Crystal & Symmetry & System & Functional & Remark & Result & measured \\
\hline
BeCuO2 & I-42d & - & vdW-DF-cx & doubtful: it includes the strain energy of another functional's geometry & formation energy from the elements -1.68 eV per atom & - \\
NaBiZr2O6 & R3 & - & MACE-MPA-0 (machine-learned potential) & - & G_VRH 56.65 GPa; polycrystalline Young's modulus (Hill) 145.2 GPa; single-crystal elastic constant C11 206.4 GPa; single-crystal elastic constant C12 88.64 GPa; single-crystal elastic constant C13 61.36 GPa; single-crystal elastic constant C33 170.2 GPa & - \\
BaCa2PbSe & P4/mmm & - & RPBE & - & single-crystal elastic constant C33 61.98 GPa; single-crystal elastic constant C44 8.51 GPa & - \\
YZrS2 & R-3m & under 12 GPa pressure & DFT-PBE & - & computed energy gap 0.00 eV & - \\
SrTiO3 & Imma & - & DFT (LDA) & - & CBM effective mass 0.53 m_e & SrTiO3 (Pm-3m): electron mass 1.3 m_e (density-of-states, degenerate n-type, Schottky barrier tunnelling) \\
RbNaHI & P4mm & uniaxial [001] strain of +1% & DFT-PBEsol & - & computed direct band gap 3.467 eV & - \\
SnSe & - & sheet, under an in-plane biaxial strain of -2% & DFT-PBEsol & - & average nearest-neighbor distance 2.697 Å; distance between the outermost atomic planes 2.770 Å; shortest bond length from Sn to its first coordination sphere 2.697 Å; longest Sn–neighbour distance in the first coordination sphere 2.935 Å & - \\
Ti3Ta3Al2C4 & P-3m1 & shear strain of +3% between the [1-100] and [0001] directions & DFT-PBEsol & - & average nearest-neighbor distance 2.224 Å; shortest bond length from Ta to its first coordination sphere 2.128 Å; longest Ta–neighbour distance in the first coordination sphere 2.228 Å & - \\